Computed values

Within r2SCAN shifted to the HSE06 gap, Gd₄Zr₃O₁₂ (P1̄) is found to have a refractive index at 589 nm for light polarized at 51° to b of 2.04, a n (λ = 589 nm, E at 40° to a) of 2.07 and a refractive index at 589 nm for light polarized at 40° to b of 2.08.
Within r2SCAN shifted to the HSE06 gap, KTlSO₄ (P2₁/m) is found to have a n (λ = 589 nm, E at 31° to a) of 1.70, a principal index of refraction at λ = 589 nm with vibration direction 13° from c of 1.71 and a refractive index n along [010] at λ = 589 nm of 1.72.
Within r2SCAN+rVV10 shifted to the HSE06 gap, YbYCl₆ (C2) is found to have a refractive index n for 589 nm light polarised normal to (001) of 1.69, a refractive index n_a at 589 nm of 1.72 and a refractive index n along [010] at λ = 589 nm of 1.72.
PbAcTaO₆ (P3̄1c) was studied in r2SCAN shifted to the HSE06 gap, where its refractive index for 589 nm light polarised normal to the c axis equals 2.19 and its refractive index for 589 nm light polarised parallel to the c-axis equals 2.02.
C₁₃H₁₅NO₅ (P1̄) was studied in r2SCAN+rVV10 shifted to the HSE06 gap, where its refractive index at 589 nm for light polarized at 43° to b equals 1.54, its n (λ = 589 nm, E at 23° to a) equals 1.84 and its principal index of refraction at λ = 589 nm with vibration direction 29° from c equals 2.12.
In₃PS₃ (Pmn2₁) was studied in r2SCAN+rVV10 shifted to the HSE06 gap, where its refractive index n_a at 589 nm equals 2.72, its refractive index n along [010] at λ = 589 nm equals 2.73 and its refractive index for 589 nm light polarised parallel to the c-axis equals 2.74.
KAgMnBr₄ (P2₁/m) was studied in r2SCAN+U+rVV10 shifted to the HSE06 gap, where its refractive index n along [010] at λ = 589 nm equals 1.88, its n (λ = 589 nm, E at 38° to a) equals 1.88 and its principal index of refraction at λ = 589 nm with vibration direction 24° from c equals 1.92.
Within r2SCAN+rVV10 shifted to the HSE06 gap, Cs2RuI2F4 (C2/m) is found to have a refractive index for 589 nm light polarised parallel to the c-axis of 1.67, a refractive index n along [010] at λ = 589 nm of 1.69 and a n(589 nm) for E ⊥ bc of 2.47.